RuSe₂ (Pa-3)
functional: DFT (r2SCAN)
electron band mass: 0.34 m_e

C₁₉H₃₈O₇ (P1)
functional: r²SCAN+rVV10
electron band mass: 1.70 m_e

CrPdRb₂S₄ (Fddd)
functional: r²SCAN+rVV10
electron band mass: 5.10 m_e

InNaRbCl₃ (P2₁/m)
functional: r²SCAN+rVV10
electron band mass: 1.10 m_e

ThSr₂H₈ (Immm)
functional: DFT (r2SCAN)
electron band mass: 0.87 m_e

AgCuIn2Se4 (I-4)
functional: r²SCAN+rVV10
electron band mass: 0.04 m_e

NpCe₃Sr₃N₈ (R-3m)
functional: DFT (r2SCAN)
electron band mass: 24.00 m_e

CH₃ClN₄O₄ (P2₁/c)
functional: r²SCAN+rVV10
electron band mass: 23.00 m_e

TbCmV₂O₈ (I-4m2)
functional: DFT (r2SCAN)
electron band mass: 1.10 m_e

Cu₃CaBa₂F₁₄ (C2/c)
functional: DFT (r2SCAN)
electron band mass: 17.00 m_e

AuMgTlSe₂ (P2/c)
functional: r²SCAN+rVV10
electron band mass: 0.42 m_e

C₁₂H₁₇NO₅S (P-1)
functional: r²SCAN+rVV10
electron band mass: 7.50 m_e